DFT results

GW (G0W0 from PBE) gives ordered Cd0.5Zn0.5O (space group P3m1, #156) (biaxially strained by +2.25% in the (0001) plane) a calculated direct band gap of 0.538 eV. HSE06@PBE predicts that Ga3AlP4 (space group Amm2) (at 1.5 GPa) has a calculated direct band gap of 2.258 eV.